First-principles data

Q: What does r²SCAN give for a neutral As-site vacancy ($\mathrm{V_{As}}$) (site 4 of 4) in AlAs$_4$In$_5$P$_2$ (#156) (48 atoms per supercell)?
A: The mean outward shift of the defect site's first shell of neighbours is -0.173 Å and the largest shift of a host atom is 0.324 Å.

Q: What does r²SCAN give for a neutral Zn-site vacancy ($\mathrm{V_{Zn}}$) in Fe$_2$Hf$_2$Zn (#127) (30 atoms per supercell)?
A: The mean outward shift of the defect site's first shell of neighbours is -0.103 Å and the largest shift of a host atom is 0.123 Å.